Simulation summary

AlB2-type HfB2 in P6/mmm, Cl substituting for B, 1 in 16; DFT (r2SCAN) (remark: doubtful: it includes the strain energy of another functional's geometry); substitution energy 8.83 eV
PtSeTe in P3m1, Rh substituting for Pt, 1 in 9; r²SCAN+D3(BJ); substitution energy -0.34 eV
hexagonal WMoSe2Te2 in P-6m2, hexagonal, Ta_{Mo}, 1 in 4; DFT (r2SCAN) (remark: doubtful: it includes the strain energy of another functional's geometry); substitution energy 0.13 eV
cubic ZnS, Br_{S}, 1 in 16; DFT (PBEsol) (remark: doubtful); substitution energy 1.96 eV